DFT results

| Formula | System | Method | Remark | Result |
|---|---|---|---|---|
| Si-Si scission of Si(OH)<sub>3</sub>-SiH<sub>2</sub>BH<sub>3</sub>⁻ by OH⁻, aqueous phase, B:Si cluster model | 1 M etchant, 3 more waters treated explicitly, associative channel | r²SCAN-D4/SMD//B3LYP-D4 | this method missed its lab check; continuum solvation is poor at so high a charge | ΔG<sub>RC</sub> relative to isolated reactants (T = 25 °C) -8.3 kJ mol⁻¹; ΔG‡(TS1) vs. separated reactants (Si–O formation, 25 °C) 45.9 kJ mol⁻¹; G<sub>rel</sub> of the intermediate (adduct, 25 °C, separated reactants as reference) 39.6 kJ mol⁻¹; relative Gibbs free energy of transition state 2 at 25 °C (Si–Si bond cleavage and H transfer, separated reactants taken as zero) 77.9 kJ mol⁻¹; relative Gibbs energy of the post-reaction complex (25 °C, separated reactants as zero) -117.9 kJ mol⁻¹ |
| Si–O bond breaking by OH⁻ in aqueous solution for Si(CF<sub>3</sub>)(OH)<sub>2</sub>–OSiH<sub>3</sub>, a cluster model of a low-k dielectric film or silane monolayer | 1 M etchant, 3 more waters treated explicitly, associative channel | LC-ωPBE-D3(BJ)/SMD//B3LYP-D4 | this method missed its lab check | ΔG<sub>RC</sub> relative to isolated reactants (T = 25 °C) -27.6 kJ mol⁻¹; G<sub>rel</sub> of the 1st TS (Si–O formation with 2-fold H transfer, 25 °C, separated reactants as reference) 21.6 kJ mol⁻¹; G<sub>rel</sub> of the intermediate (adduct, 25 °C, separated reactants as reference) -39.9 kJ mol⁻¹; Gibbs free energy of TS2 (Si–O bond cleavage) relative to the separated reactants at 25 °C 5.9 kJ mol⁻¹; relative Gibbs energy of the post-reaction complex (25 °C, separated reactants as zero) -20.2 kJ mol⁻¹ |
| aqueous oxidation of the Ge-Ge bond of Ge(OGeH3)2(GeH3)-GeH3 (a cluster model of germanium under its native oxide) by HO2⁻ | 3 extra explicit H2O, [etchant] = 1 M, multistep oxidation pathway | ωB97M-V/SMD//B3LYP-D4 | this method missed its lab check | ΔG<sub>RC</sub> relative to isolated reactants (T = 25 °C) 19.1 kJ mol⁻¹; G<sub>rel</sub> of the intermediate (adduct, 25 °C, separated reactants as reference) 14.4 kJ mol⁻¹; free energy of the second transition state (formation of the Ge-O bond with cleavage of the Ge-Ge and O-O bonds) with respect to the isolated reactants at 25 °C 74.4 kJ mol⁻¹; relative Gibbs energy of the post-reaction complex (25 °C, separated reactants as zero) -364.6 kJ mol⁻¹ |
| reaction of the F⁻ anion with Si(OSiH<sub>3</sub>)F<sub>2</sub>–OSiH<sub>3</sub> (model compound for SiO<sub>2</sub>) that cleaves the Si–O linkage in water | 1 M etchant, 2 more waters treated explicitly, associative channel | ωB97M-V/SMD//B3LYP-D4 | this method missed its lab check | ΔG<sub>RC</sub> relative to isolated reactants (T = 25 °C) 32.7 kJ mol⁻¹; ΔG(INT1, adduct) at 25 °C relative to separated reactants -27.0 kJ mol⁻¹; G(TS2) − ΣG(isolated reactants) for the Si–O bond-forming step at 25 °C 0.1 kJ mol⁻¹; relative Gibbs energy of the adduct INT2 (25 °C, separated reactants as zero) -2.4 kJ mol⁻¹; Gibbs free energy of TS3 (2 H transfers) relative to the separated reactants at 25 °C 37.7 kJ mol⁻¹; relative free energy ΔG of the adduct INT3 at 25 °C with the separated reactants as reference 21.4 kJ mol⁻¹ |
| reaction of the F⁻ anion with MoO<sub>2</sub>(OH)–OMoO<sub>2</sub>OH (model compound for MoO<sub>3</sub>) that cleaves the Mo–O linkage in water | 4 additional explicit water molecules, 1 M etchant, pathway in which the metal first binds the incoming group | ωB97M-V/C-PCM//B3LYP-D4 | this method missed its lab check; includes the metal's uptake of water; the metal may hold too few waters; forms with a further bridge, which can be much lower, were left out | ΔG<sub>RC</sub> relative to isolated reactants (T = 25 °C) -66.2 kJ mol⁻¹; ΔG‡(TS1) vs. separated reactants (Mo–F formation + H transfer, 25 °C) -39.6 kJ mol⁻¹; ΔG(separated reactants → intermediate) at 25 °C, with the bond still intact and a new ligand other than water on the metal -85.2 kJ mol⁻¹; G(TS2) − G(separated reactants) for Mo–O bond breaking with H transfer at 25 °C -36.7 kJ mol⁻¹; relative Gibbs energy of the post-reaction complex (25 °C, separated reactants as zero) -70.8 kJ mol⁻¹ |
| the aqueous cleavage of the Ge-Ge bond of GeH2(GeH3)-GeH3 (a cluster model of germanium) by HF | 1 further explicit water, etchant at 1 mol/L, direct path with no adduct | LC-ωPBE-D3(BJ)/SMD//B3LYP-D4 | this method missed its lab check | ΔG<sub>RC</sub> relative to isolated reactants (T = 25 °C) 24.4 kJ mol⁻¹; TS ΔG relative to infinitely separated reactants, Ge-F bond formation, Ge-Ge bond cleavage and H transfer, 25 °C 203.0 kJ mol⁻¹; relative Gibbs energy of the post-reaction complex (25 °C, separated reactants as zero) 28.8 kJ mol⁻¹ |
| Si-Si bond oxidation by H<sub>2</sub>O<sub>2</sub> with H<sub>3</sub>O⁺ ions in aqueous solution, SiH(SiH<sub>3</sub>)<sub>2</sub>-SiH<sub>3</sub> cluster model of silicon | concerted oxidation pathway, 3 extra explicit waters, 1 mol L⁻¹ pre-associated etchant | r²SCAN-D4/SMD//B3LYP-D4 | this method missed its lab check | ΔG<sub>RC</sub> relative to isolated reactants (T = 25 °C) 29.7 kJ mol⁻¹; transition-state Gibbs free energy relative to separated reactants, formation of 2 Si-O bonds with Si-Si and O-O cleavage and 3 H transfers at 25 °C 106.0 kJ mol⁻¹ |
| the aqueous cleavage of the Ge-Si bond of GeH2(SiH3)-SiH3 (a cluster model of SiGe) by water | 1 further explicit water, in pure water, direct path with no adduct | PBE0-D3(BJ)/SMD//B3LYP-D4 | this method missed its lab check | ΔG<sub>RC</sub> relative to isolated reactants (T = 25 °C) 16.4 kJ mol⁻¹; Gibbs energy of activation Δ‡G at 25 °C referenced to the separated reactants (Ge–O bond making, Ge–Si bond breaking, hydrogen transfer) 201.0 kJ mol⁻¹; relative Gibbs energy of the post-reaction complex (25 °C, separated reactants as zero) 41.6 kJ mol⁻¹ |
| oxidation of the Si-Si bond of SiF<sub>2</sub>-Si by H<sub>2</sub>O<sub>2</sub> with HF in water, on an edge of a ten-atom silicon cage capped with H as on a (100) face (cluster model) | +3 explicit H2O, [preassociated etchant] = 1 M, stepwise oxidation | LC-ωPBE-D3(BJ)/SMD//B3LYP-D4 | this method missed its lab check | ΔG<sub>RC</sub> relative to isolated reactants (T = 25 °C) 30.2 kJ mol⁻¹; G<sub>rel</sub> of the intermediate (adduct, 25 °C, separated reactants as reference) 41.2 kJ mol⁻¹; ΔG‡ of TS2 for Si–O formation with Si–Si cleavage, O–O cleavage and H transfer at 25 °C, measured from the separated reactants 72.2 kJ mol⁻¹; relative Gibbs energy of the post-reaction complex (25 °C, separated reactants as zero) -503.1 kJ mol⁻¹ |
| the aqueous cleavage of the Ge-H bond of Ge(GeH3)3-H (a cluster model of germanium) by water (helped by NH3) | 3 further explicit waters, etchant at 1 mol/L, direct path with no adduct | LC-ωPBE-D3(BJ)/SMD//B3LYP-D4 | this method missed its lab check | ΔG<sub>RC</sub> relative to isolated reactants (T = 25 °C) 22.8 kJ mol⁻¹; ΔG‡ vs. separated reactants (Ge–O formation, Ge–H cleavage, H transfer, 25 °C) 146.9 kJ mol⁻¹; relative Gibbs energy of the post-reaction complex (25 °C, separated reactants as zero) 30.6 kJ mol⁻¹ |
| the aqueous cleavage of the Si-N bond of Si(OH)3-NH2 (a cluster model of silicon nitride) by HF2⁻ | 6 further explicit waters, etchant at 1 mol/L, associative path | ωB97M-V/C-PCM//B3LYP-D4 | this method missed its lab check | ΔG<sub>RC</sub> relative to isolated reactants (T = 25 °C) 4.1 kJ mol⁻¹; ΔG‡(TS1) vs. separated reactants (Si–F formation, 25 °C) 28.4 kJ mol⁻¹; G<sub>rel</sub> of the intermediate (adduct, 25 °C, separated reactants as reference) -25.8 kJ mol⁻¹; Gibbs free energy of TS2 (Si–N bond cleavage) relative to the separated reactants at 25 °C -19.9 kJ mol⁻¹; relative Gibbs energy of the post-reaction complex (25 °C, separated reactants as zero) -41.7 kJ mol⁻¹ |
| the aqueous cleavage of the Si-N bond of Si(OH)F2-NHSiH3 (a cluster model of silicon nitride) by HF2⁻ with NH4⁺ | 3 further explicit waters, etchant at 1 mol/L, its parts already together, associative path | LC-ωPBE-D3(BJ)/SMD//B3LYP-D4 | this method missed its lab check | ΔG<sub>RC</sub> relative to isolated reactants (T = 25 °C) 13.6 kJ mol⁻¹; ΔG‡(TS1) vs. separated reactants (Si–F formation, 25 °C) 33.9 kJ mol⁻¹; ΔG(INT1, adduct) at 25 °C relative to separated reactants 6.6 kJ mol⁻¹; relative Gibbs energy of TS2 (2 H transfers, 25 °C, separated reactants = 0) 16.1 kJ mol⁻¹; relative Gibbs energy of the adduct INT2 (25 °C, separated reactants as zero) -5.6 kJ mol⁻¹; free-energy change at 25 °C on going from the isolated reactants to the third transition state (formation of the Si-O bond) 20.5 kJ mol⁻¹ |